Calculated properties

Compound  Symmetry  Theory  dNN(Rh–P) [Å]  dNN(V–P) [Å]
vanadium rhodium phosphide VRhP  P-62m  r²SCAN  2.30  2.50